DFT results

r2SCAN+rVV10 run on wurtzite Al₀.₆₇Sc₀.₃₃N doped with 16.7% B on the cation sites, zero stress, single Al₂₄Sc₁₆B₈N₄₈ SQS, monodomain state (remark: not checked against measurements) finished: elastic constant C11 = 292 GPa, elastic constant C12 = 154 GPa, elastic constant C13 = 125 GPa, elastic constant C33 = 205 GPa, elastic constant C44 = 97 GPa